## substitutional Ag on Cu sites at the θ-CuAl₂ (112)[1-10] symmetric tilt boundary, 1.21 at/nm² of solute
r2SCAN results
remark: may include another fault beside the boundary; a lower structure may exist
smallest distance between an silver atom and any aluminum atom: 2.51 Å
smallest distance between an silver atom and any copper atom: 2.61 Å
expansion normal to the boundary relative to the clean boundary: 0.06 Å